Simulation summary

Calculations on MnPd₂ (013) in Pnma, orthorhombic with PET-MAD, on structures that it relaxed and DFT didn't (remark: on (013), with the saddle 1.28 eV below the gas) yield a barrier to splitting gaseous CO2 by a learned potential, which relaxed the structures of 0.00 eV.